crystal, space group, case, functional, remark, result
hexagonal Y₂InGaO₆, P6̄m2, -, DFT-LDA, -, harmonic mean of the directional hole effective masses 1.186 mₑ
α-Zn3P2, P42/nmc, -3% uniaxial strain along [110], DFT (PBE), doubtful: the gap is so narrow that the bands may be inverted, harmonic mean of the directional hole effective masses 0.187 mₑ
rhombohedral InScZnO₄, R3m, uniaxial strain ε = +3% along [11̄00], DFT (PBEsol), -, harmonic mean of the directional hole effective masses 2.018 mₑ; energy difference ΔE with respect to the unstrained lattice 4.676 meV per atom; axial stress under uniaxial loading (tensile positive) 4.254 GPa
rhombohedral Ag₂TaNbO₆, R3, -, DFT (PBEsol), -, harmonic mean of the directional hole effective masses 1.721 mₑ
MgSnO2, P21/m, +0.5% uniaxial strain along [010], revPBE+D3(BJ), -, harmonic mean of the directional hole effective masses 1.137 mₑ; energy difference ΔE with respect to the unstrained lattice 0.041 meV per atom; axial stress under uniaxial loading (tensile positive) 0.281 GPa
monoclinic Ge₈SSe₇, Cm, -, RPBE, doubtful, harmonic mean of the directional hole effective masses 0.410 mₑ
monoclinic MgZnO₂, Cm, -1.5% (001) biaxial strain, PBE+D3(BJ), -, harmonic mean of the directional hole effective masses 0.861 mₑ
orthorhombic SnGeSi₂O₈, Cmmm, -, DFT (PBE), -, harmonic mean of the directional hole effective masses 1.388 mₑ
VSbO5, Amm2, -, DFT (PBE), doubtful, harmonic mean of the directional hole effective masses 2.602 mₑ
orthorhombic ZrSnHf₂Si₄O₁₆, Immm, -3.6% (001) biaxial strain, RPBE, -, harmonic mean of the directional hole effective masses 1.606 mₑ
SiO2, C2, -, DFT-LDA, -, harmonic mean of the directional hole effective masses 4.797 mₑ
monoclinic Br₂Cl₃F₃, Cm, +1.5% (001) biaxial strain, PBE+D3(BJ), -, harmonic mean of the directional hole effective masses 3.415 mₑ; energy difference ΔE with respect to the unstrained lattice 0.118 meV per atom; mean biaxial stress (tension positive) 0.202 GPa
beta-CdH₂O₂, -, "uniaxial strain ∥ [112̄0]: +4.5%, transverse dimensions constant", DFT-LDA, -, harmonic mean of the directional hole effective masses 1.082 mₑ; energy difference ΔE with respect to the unstrained lattice 7.049 meV per atom; axial stress under uniaxial loading (tensile positive) 5.218 GPa
rhombohedral Al₄AsSb₃, R3m, +1% (0001) biaxial strain, DFT (PBE), -, harmonic mean of the directional hole effective masses 0.163 mₑ; energy difference ΔE with respect to the unstrained lattice 2.015 meV per atom; mean biaxial stress (tension positive) 1.113 GPa
Mo2S3Se, P3m1, +2.4% shear strain between [11-20] and [0001], DFT (r2SCAN), -, harmonic mean of the directional hole effective masses 0.734 mₑ
trigonal Al₃AsSb₂, P3m1, "biaxially strained by -3% in the (101̄0) plane, cell otherwise fixed", PBE+D3, -, harmonic mean of the directional hole effective masses 0.211 mₑ
BaCaTi2O6, P4/mmm, -, DFT (PBEsol), doubtful, harmonic mean of the directional hole effective masses 1.174 mₑ
hexagonal BP (boron phosphide), P6̄m2, -, LDA (VWN), "doubtful: the k-points may have missed a band edge, or a crossing of bands", harmonic mean of the directional hole effective masses 0.207 mₑ
WO3, P4/nmm, +4.5% shear strain between [001] and [110], WC, doubtful, harmonic mean of the directional hole effective masses 1.688 mₑ
trigonal Sc₃C₂F, P3̄m1, -, DFT (PBEsol), doubtful, harmonic mean of the directional hole effective masses 0.336 mₑ
monoclinic HfZrO₄ (HZO), Pc, -, DFT (PBE), -, harmonic mean of the directional hole effective masses 1.831 mₑ
monoclinic MgCdW₂O₈, P2, "uniaxial strain ∥ [001]: +3.6%, transverse dimensions constant", DFT (r2SCAN), doubtful, harmonic mean of the directional hole effective masses 1.981 mₑ
tetragonal InBN₂, P4̄m2, -, revPBE, -, harmonic mean of the directional hole effective masses 0.295 mₑ; shear modulus (VRH average) 104.2 GPa; Young's modulus (Voigt–Reuss–Hill average) 264.6 GPa; elastic constant C11 358.6 GPa; elastic constant C12 61.22 GPa
monoclinic CuC₅N₃H₄S, P2₁, -0.5% (001) biaxial strain, PBE+D3(BJ), doubtful, harmonic mean of the directional hole effective masses 1.456 mₑ